Bi$_2$O$_3$ (#12) by r2SCAN => electronic permittivity by r2SCAN 6.59
PbI$_2$ (#189) by r2SCAN => electronic permittivity by r2SCAN 8.43 [observed: PbI2 (P-3m1): electronic permittivity = 6.1 (in the basal plane, infrared reflectivity)]